Computed values

HISS gives an As vacancy near the interface of Al2O3 on cation-terminated In0.5Ga0.5As(001) (4.9 Å into the In0.5Ga0.5As from interface 1, the upper cation-terminated (001) face of In0.5Ga0.5As against Al2O3, at a site bonded to 2 Ga + 2 In) (remark: one site in one model; shallow levels aren't counted; includes a wider rearrangement of the stack) a charge state stable throughout the band gap of In0.5Ga0.5As of 1 e.